{"compound": "rhombohedral KSeF6", "space_group": "#166", "method": "HSE06 hybrid DFT", "calculated least direct gap [eV]": 1.74}
{"compound": "cubic PtSe2O6", "space_group": "#205", "method": "r2SCAN meta-GGA", "calculated least direct gap [eV]": 1.38, "calculated band gap with spin-orbit coupling [eV]": 1.44}